TbAgCu4 (F-43m): calculated and measured properties

Lattice constant a. In the lab it is 7.148 Å (AuBe5 type, powder, X-ray diffraction). Calculations give 7.025 Å with PBEsol.